First-principles data

compound, space group, system, theory, remark, defect formation energy [eV]
NaSb2, Fd-3m, "neutral Sb vacancy, 48-atom cell, Sb-rich", PBEsol, doubtful: the cell's symmetry or starting geometry may have kept it from a lower structure, 0.7